DFT results

Within HSE06, an O vacancy with added N near the Al2SiO5/GaN(0001) interface (Ga-face (0001) GaN/a-Al2SiO5 interface 1, 0.8 Å into the Al2SiO5) (remark: one site in one model; this method missed its lab check) is found to have an isotropic 14N hyperfine parameter at the most spin-polarized atom in charge state +3 of 24.9 MHz.
an O vacancy with 2 N in place of 2 O beside it near the interface of amorphous HfO2 on monolayer MoS2 (1.1 Å into the a-HfO2 from interface 1) was studied in HSE06+D3(BJ) (remark: one site in one model; involves a charge at which two N have bonded as N2 or its anion; the defect moves or rebonds away from this site; this method missed its lab check), where its isotropic 14N hyperfine parameter at the most spin-polarized atom in charge state +5 equals 23.5 MHz.
Within HSE06, an O vacancy with added N near the interface of orthorhombic Hf0.5Zr0.5O2(100) on amorphous Al2O3 (0.0 Å into the amorphous Al2O3 from interface 1) (remark: one site in one model; this method missed its lab check) is found to have an isotropic 14N hyperfine parameter at the most spin-polarized atom in charge state +4 of 41.2 MHz.
Within HSE06, near-interface N_O plus H in an a-HfO2/a-In2O3 stack (2.3 Å into the a-In2O3 from interface 1) (remark: one site in one model; the passivant doesn't stay bonded at the defect; its depth differs with its charge; this method missed its lab check) is found to have an isotropic 14N hyperfine parameter at the most spin-polarized atom in charge state +5 of 47.4 MHz.
Within HSE06, V_Ga near the SiO2/GaN(1-100) interface (depth in GaN = 0.6 Å relative to interface 2, first-shell neighbours 3×N, 1×O) (remark: one site in one model; this method missed its lab check) is found to have an isotropic 14N hyperfine parameter at the most spin-polarized atom in charge state 0 of 31.3 MHz.
Within HSE06, V_Ga close to the coherent Al0.25Ga0.75N/GaN(0001) heterointerface, Al0.25Ga0.75N strained to GaN (1.0 Å into Al0.25Ga0.75N from interface 2, N-face GaN (000-1) / Al0.25Ga0.75N, 4-fold N coordination) (remark: one site in one model; this method missed its lab check) is found to have an isotropic 14N hyperfine parameter at the most spin-polarized atom in charge state 0 of 11.7 MHz.
V_Ga near the HfO2/GaN(0001) interface (6.1 Å into GaN from interface 1, Ga-face GaN (0001) / HfO2, 4-fold N coordination) was studied in HSE06 (remark: one site in one model; this method missed its lab check), where its isotropic 14N hyperfine parameter at the most spin-polarized atom in charge state -1 equals 18.6 MHz.
an O vacancy with added N near the interface of monoclinic HfO2(001) on amorphous SiO2 (5.9 Å from interface 1, on the monoclinic HfO2 side) was studied in HSE06 (remark: one site in one model; this method missed its lab check), where its isotropic 14N hyperfine parameter at the most spin-polarized atom in charge state +3 equals 22.8 MHz.
Within HSE06, an Al vacancy near the interface of SiO2 on the polar faces of Al0.25Ga0.75N (3.9 Å into the Al0.25Ga0.75N from interface 2, the N face, (000-1), of Al0.25Ga0.75N against SiO2, at a site bonded to 4 N) (remark: one site in one model; the defect moves or rebonds away from this site; this method missed its lab check) is found to have an isotropic 14N hyperfine parameter at the most spin-polarized atom in charge state +4 of 25.4 MHz.
a Si dangling bond (backed by three N) with added H near the interface of Si3N4 on GaN(1-100) (4.5 Å into the amorphous Si3N4 from interface 1) was studied in HSE06 (remark: one site in one model; this method missed its lab check), where its isotropic 14N hyperfine parameter at the most spin-polarized atom in charge state +1 equals 23.5 MHz.